r²SCAN run on BiS2 in C2/m finished: hole eff. mass (directional harmonic avg.) = 0.333 m0
GLLB-SC run on BeHgGe2P4 in C2 finished: theoretical energy gap = 1.5 eV
vdW-DF run on ScSF in Pmmn finished: m_e* = 1.65 m0
r²SCAN run on Cr2Nb2HfN5 in Imm2 finished: electronic DOS in a window of about ±0.2 eV centered on the Fermi energy = 0.445 states/eV per atom, degree of spin polarisation around E_F = 6.29 %, largest atomic spin magnetic moment = 2.845 μ_B
PBEsol+SOC run on Mo2Hf in Fd-3m finished: electronic DOS in a window of about ±0.2 eV centered on the Fermi energy = 0.523 states/eV per atom
HSE12s run on C16H4I4N4 in P-1, at a pressure of 1.5 GPa finished: theoretical lowest direct bandgap = 1.821 eV
r²SCAN run on Rh4AuMg3 in P4/mmm finished: electronic DOS in a window of about ±0.2 eV centered on the Fermi energy = 0.980 states/eV per atom
HSEsol run on alpha-Pt2Si finished: electronic DOS in a window of about ±0.2 eV centered on the Fermi energy = 0.204 states/eV per atom, avg. Fermi velocity v_F = 12.70 10⁵ m/s